DFT results

Cs₁₄Rb₄O₇(0001) surface (P3̄) by r2SCAN meta-GGA -> surface energy per unit area 0.03 J/m2
Cs2Te (P42/mnm) by HSE06 hybrid DFT -> calculated minimum vertical gap between the valence and conduction bands 1.97 eV [lab value: Cs2Te (Pnma): band gap 3.3 eV]
elpasolite Cs2NaBiF6 (Fm-3m), element: F by r²SCAN, harmonic -> square root of the one-axis MSD of fluorine atoms at 298 K calculated with the r²SCAN functional 0.171 Å
wurtzite AlSb(112̄0) surface (P6₃mc) by r2SCAN meta-GGA -> surface energy per unit area 0.58 J/m2
MgZnSb4 (F222), (100) surface by r2SCAN meta-GGA -> surface energy per unit area 0.37 J/m2
SmNiB₄(211) surface (Pbam), no spin by r2SCAN meta-GGA -> surface energy per unit area 1.78 J/m2
LiBa₃Ta₂O₅(BO₃)₂F (Amm2) by r2SCAN meta-GGA -> heat of formation -3.14 eV/atom
Ba₄Bi₂O (I4mm) by phonons at Γ and the response to a field (r²SCAN+rVV10) -> static permittivity entered in the AMSET transport calculation 22.3, effective polar optical phonon energy ħω_po 18 meV
NaTl₂ScF₆ (Fm3̄m) by r2SCAN meta-GGA -> ρ 6.22 g/cc, formation energy with respect to competing phases -32 meV per atom, cohesive energy (E_coh) 4.57 eV/atom
SrHo₂PtO₅ (P4/mbm) by r2SCAN meta-GGA -> ρ 9.57 g/cc
ScHf3N4 (Pm-3m) by r²SCAN, from the Fermi surface -> ⟨ω_p⟩ 8.02 eV
AgCu₂Sc₃Se₆ (P2/m) by r2SCAN meta-GGA -> net magnetic moment μ 0.00 μB per atom
CdMn₅Al₄As₄Se₆ (R3m) by r2SCAN meta-GGA -> largest site-resolved magnetic moment 4.25 μ_B, μ_0M_s 0.00 T, FM stabilisation energy against the most favourable competing order -115 meV per magnetic atom
Ca2B2O5 (P21/c) by r2SCAN meta-GGA -> static dielectric constant ε_0 7.1
Cd₂GaF₇ (Pnma) by r2SCAN meta-GGA -> average volume per atom 13.0 Å3/atom
Zr₃Sn (Pm3̄m) by r2SCAN meta-GGA -> Allen-Dynes logarithmic average frequency ω_ln calculated with the r2SCAN functional 9.6 meV, clean-limit London penetration depth (r2SCAN) 69 nm, coherence length ξ of the defect-free superconductor calculated with the r2SCAN functional 35 nm, Fermi-surface variation of the superconducting energy gap Δ calculated with r2SCAN 64 %, r2SCAN-calculated λ × mean-squared phonon energy 161 meV²
Mg6ZnVO8 (P4/mmm) by r²SCAN+U -> ρ 4.27 g/cc, formation energy with respect to competing phases 54 meV per atom
Zn₂AsN₃ (Imm2), temperature: 300 by r2SCAN meta-GGA -> c-axis lattice thermal conductivity at 300 K from the Boltzmann transport equation with r2SCAN 37.56 W/mK
Bi₆TeO₁₂ (R3̄) by HSE06 hybrid DFT -> calculated minimum vertical gap between the valence and conduction bands 3.79 eV
Cu₂Ta₄O₁₁ (C2/c), compare: mixture by RPBE against the same mixture relaxed again -> RPBE formation energy with respect to the mixture of competing phases 44 meV per atom
Mn₃Ni₂Zn(201̄) surface (C2/m) by r2SCAN meta-GGA -> surface energy per unit area 1.89 J/m2
CdGa₁₈P₁₈S (R3), no spin by r²SCANh -> ρ 4.19 g/cc
LiYCd2Te4 (P-3m1), bands: hse06, direction: fastest, kelvin: 300, field: 100, length: 50 by ensemble Monte Carlo (on r²SCAN's valleys corrected by HSE06) -> maximum of the electron velocity–field curve 0.67 10⁷ cm/s, field required for 90% of maximum electron velocity 120 kV/cm, drift velocity of electrons in an electric field of 100 kV/cm 0.54 10⁷ cm/s, electron ⟨E⟩ at 100 kV/cm 0.089 eV, average electron velocity over the first 50 nm at 100 kV/cm 0.53 10⁷ cm/s, electron drift mobility in the field direction from Monte Carlo simulation 60 cm² V⁻¹ s⁻¹
half-Heusler HfRhSb by r2SCAN meta-GGA -> bulk modulus 155 GPa